With r²SCAN, we obtain for the neutral Pd self-interstitial in Y3PdIn5 in P31m, trigonal (27-atom cell) a max. displacement of host atoms of 2.575 Å.
Calculations on neutral O in an interstitial position in ordered MoS0.5Te1.5 in P3m1, trigonal (36-atom cell) with r2SCAN+rVV10 yield a max. displacement of host atoms of 0.068 Å.
With r²SCAN, we obtain for the neutral Se self-interstitial in YTlSeTe in R3m, rhombohedral (28-atom cell) a max. displacement of host atoms of 1.295 Å.
Calculations on a neutral Sb-on-Br antisite in CsSrSbBr6 in P312 (27-atom cell) with r²SCAN yield a max. displacement of host atoms of 1.081 Å.
With HSE, we obtain for the neutral O self-interstitial in lead zirconate (PbZrO3) in Imma, orthorhombic (30-atom cell) a max. displacement of host atoms of 0.337 Å.
Calculations on the neutral Zn self-interstitial in Zr4ZnGa in I422, tetragonal (24-atom cell) with r²SCAN yield a max. displacement of host atoms of 0.459 Å.
Calculations on neutral B in an interstitial position in ScRh3C in Pm-3m, cubic (35-atom cell) with r²SCAN yield a max. displacement of host atoms of 1.532 Å.
Calculations on a neutral Mg interstitial in Ba2MgP2 in Ibam (30-atom cell) with r²SCAN yield a max. displacement of host atoms of 0.502 Å.
Calculations on neutral C in an interstitial position in U3As4 in I-43d, cubic (28-atom cell) with GGA-PBEsol yield a max. displacement of host atoms of 0.232 Å.
Calculations on neutral H in an interstitial position in La10Ge3As3 in P31m, trigonal (48-atom cell) with r²SCAN yield a max. displacement of host atoms of 0.037 Å.
With r²SCAN, we obtain for neutral C in an interstitial position in Pd2AuIn in P4/mmm, tetragonal (32-atom cell) a max. displacement of host atoms of 0.170 Å.
Calculations on a neutral Li interstitial in AgCuAsO4 in I-4 (28-atom cell) with r²SCAN yield a max. displacement of host atoms of 0.279 Å.
With r²SCAN, we obtain for the neutral In self-interstitial in Ca2RhIn3 in P63/mmc, hexagonal (36-atom cell) a max. displacement of host atoms of 2.656 Å.
With r2SCAN+rVV10, we obtain for the neutral Pd self-interstitial in PdZrMoSe6 in Cm, monoclinic (27-atom cell) a max. displacement of host atoms of 0.086 Å.
Calculations on a neutral O interstitial in Ca4CuGa in I422 (24-atom cell) with r²SCAN yield a max. displacement of host atoms of 0.241 Å.
Calculations on the neutral Sb vacancy (site 1 of 5) in Ga7As2Sb5 in Cm, monoclinic (42-atom cell) with r²SCAN yield a max. displacement of host atoms of 2.958 Å.